| formula | symmetry | theory | bulk modulus [GPa] |
|---|---|---|---|
| GaGeTe | R-3m | r2SCAN meta-GGA | 24 |
| orthorhombic Sn1 Ta1 Ti2 | Cmcm, no. 63 | r2SCAN meta-GGA | 144 |
| hexagonal Ba1 Ga2 Pt3 | P6/mmm, no. 191 | DFT-LDA | 146 |
| triclinic C8 Hf15 N8 Pt1 | P1, no. 1 | DFT (PBEsol) | 248 |
| La4Zn3O9 | Pnma | r2SCAN meta-GGA | 107 |
| Ti16C8BiAs7 | P-6m2 | r2SCAN meta-GGA | 174 |
| rhombohedral Gd7 Mn1 O16 Sc8 | R-3m, no. 166 | r2SCAN meta-GGA | 115 |
| hexagonal Ga1 Nb1 Zr1 | P6_3/mmc, no. 194 | r2SCAN+rVV10 | 145 |
| tetragonal Si2 Zr3 | P4/mbm, no. 127 | r2SCAN meta-GGA | 138 |
| monoclinic Br6 Li2 Re1 | C2/m, no. 12 | r2SCAN+rVV10 | 17 |
| Ba4Pd3 | I-43d | r2SCAN meta-GGA | 27 |
| tetragonal Co2 Ti5 Zn4 | I4/mmm, no. 139 | r2SCAN meta-GGA | 126 |
| orthorhombic Rh2 Sn7 Sr3 | Cmmm, no. 65 | r2SCAN meta-GGA | 61 |
| cubic Eu3 In1 O1 | Pm-3m, no. 221 | r2SCAN+rVV10 | 53 |
| β-yttrium trifluoride | - | r2SCAN meta-GGA | 123 |
| Zr2CoCuSn2 | I-42d | r2SCAN meta-GGA | 126 |
| monoclinic As2 Ga2 Sr1 | P2/m, no. 10 | r2SCAN meta-GGA | 57 |
| Co8SbO4(PO4)3F4 | P1 | r2SCAN+U | 123 |
| orthorhombic Co1 Ir2 | Immm, no. 71 | r2SCAN meta-GGA | 301 |
| tetragonal Be4 Cd1 Te5 | I-4m2, no. 119 | r2SCAN+rVV10 | 57 |
| triclinic Nb48 P1 Si15 | P1, no. 1 | r2SCAN meta-GGA | 190 |
| monoclinic O20 Pb1 Ti9 | C2/m, no. 12 | r2SCAN meta-GGA | 174 |
| PtSbTe | P213 | DFT (PBEsol) | 107 |
| orthorhombic B4 Co1 Sc1 | Pbam, no. 55 | r2SCAN meta-GGA | 235 |